- Ti2V2C3N (R-3m), (11-20) surface, 5.9 Å film: PBEsol surface formation energy 3.44 J/m2
- BiAu (110) (Fm-3m, cubic), 18.6 Å thick film: WC (remark: doubtful: it includes the strain energy of another functional's geometry) surface formation energy 0.64 J/m2